Calculated properties

crystal, symmetry, functional, formation energy [eV per atom]
Nb1 Ni1 Si1, Pnma, DFT-r2SCAN, -0.8